Computed values

Within rVV10, monoclinic Sn₂Ge₂SSe₇ [Pm, #6] is found to have a theoretical electronic gap between occupied and empty levels of 0.000 eV.

Within HSE06, a neutral vacancy on the silicon sublattice (site 2 of 2) in triclinic Sn₃Ge₉Si₂ [P1, #1] (28-atom cell) is found to have a theoretical electronic gap between occupied and empty levels of 0.000 eV.

A carbon-for-nitrogen substitution (site 2 of 3) in orthorhombic Mg₃CrN₄ [Pmn2₁, #31] (1 in 16) was studied in PBEsol, where its theoretical electronic gap between occupied and empty levels equals 0.107 eV.

A neutral vacancy on the indium sublattice (site 3 of 5) in triclinic In₅Al₂Sb₇ [P1, #1] (42-atom cell) was studied in HSE06 (remark: doubtful: a hybrid seldom loses a moment, so this one has probably kept a false state from its start), where its theoretical electronic gap between occupied and empty levels equals 0.000 eV, its total magnetic moment per cell equals 0.000 Bohr magnetons and its maximum local spin moment equals 0.260 Bohr magnetons.

Within HSE06, an arsenic-for-oxygen substitution (5-fold site) in orthorhombic CaTiO₃ (1 in 24) is found to have a theoretical electronic gap between occupied and empty levels of 1.343 eV, a total magnetic moment per cell of 1 Bohr magnetons and a maximum local spin moment of 0.394 Bohr magnetons.

A bismuth-for-phosphorus substitution in tetragonal TaP [I4₁md, #109] (1 in 18) was studied in r2SCAN, where its theoretical electronic gap between occupied and empty levels equals 0.000 eV.

trigonal Ga₃AlP₃Sb [P3m1, #156] was studied in r2SCAN, where its theoretical electronic gap between occupied and empty levels equals 0.000 eV.

Within optPBE-vdW, a neutral La vacancy in LaMnO3 [Pnma] (40-atom cell) is found to have a theoretical electronic gap between occupied and empty levels of 0.000 eV.

Within HSE06+D3(BJ), monoclinic Sb₄Te₂Se [C2/m, #12] is found to have a theoretical electronic gap between occupied and empty levels of 0.000 eV.

Within HSE06+D3(BJ), a neutral vacancy on the sulfur sublattice (site 3 of 7) in monoclinic Hf₃TiS₇Se [Cm, #8] (36-atom cell) is found to have a theoretical electronic gap between occupied and empty levels of 1.107 eV, a total magnetic moment per cell of 2 Bohr magnetons and a maximum local spin moment of 0.731 Bohr magnetons.

An antimony-for-germanium substitution (next to 2 Ge and 2 Si) in rhombohedral SiGe [R3, #146] (1 in 16) was studied in HSE06, where its theoretical electronic gap between occupied and empty levels equals 0.000 eV.

Within optB88-vdW, a neutral P vacancy (next to 1 Al and 3 In) in In2AlP3 [C222] (24-atom cell) is found to have a theoretical electronic gap between occupied and empty levels of 0.000 eV.

Within r2SCAN, a neutral vacancy on the oxygen sublattice (site 2 of 2) in cubic BaSr₇Ti₈O₂₄ [Pm3̄m, #221] (40-atom cell) is found to have a theoretical electronic gap between occupied and empty levels of 0.000 eV.

Within PBEsol, a neutral arsenic self-interstitial in monoclinic GaAl₃As₄ [Cm, #8] (32-atom cell) is found to have a theoretical electronic gap between occupied and empty levels of 0.000 eV.

Within HSE06, a neutral Li-on-Ti antisite (6-fold site) in LiFeTi2O6 [R3] (40-atom cell) (remark: not the ground state) is found to have a theoretical electronic gap between occupied and empty levels of 0.000 eV, a total magnetic moment per cell of 17 Bohr magnetons and a maximum local spin moment of 4.069 Bohr magnetons.

Within HISS, a neutral O vacancy (site 1 of 3) in KGaCr2O8 [C2/m] (36-atom cell) is found to have a theoretical electronic gap between occupied and empty levels of 2.838 eV and a total magnetic moment per cell of 2 Bohr magnetons.